{"formula": "a-InGaZnO₄ (low density, 4.75 g/cc)", "case": "O atom (bonded to 1 In, 1 Ga and 1 Zn; to 2 In, 1 Ga and 1 Zn without the defect; 3.40 Å from the defect) at an O vacancy (charge +2; the missing O was bonded to 3 In; nearest metals In at 2.4 Å, In at 2.6 Å, In at 2.9 Å, Zn at 3.1 Å and In at 4.0 Å)", "xc": "LAK on r²SCAN geometries", "remark": "such values missed their lab check; a learned potential made the glass", "C_Q(¹⁷O) [MHz]": -3.32}